Simulation summary

[DFT-r2SCAN] Sn₃Ir₆Ge₂B₂ (space group P6̄2m): heat of formation = -0.2 eV per atom